formula & case & functional & remark & ¹⁷O NMR quadrupolar coupling parameter C_Q [MHz] \\
\hline
amorphous-phase InGaZnO₄ & O atom (bonded to 2 In, 1 Ga and 1 Zn; 3.45 Å from the defect) at an O vacancy (charge 0; the missing O was bonded to 1 In and 3 Zn; nearest metals In at 1.6 Å, Zn at 1.8 Å, Zn at 2.2 Å, Zn at 2.6 Å and In at 3.2 Å) & LAK on r²SCAN geometries & such values missed their lab check; a learned potential made the glass & -2.17 \\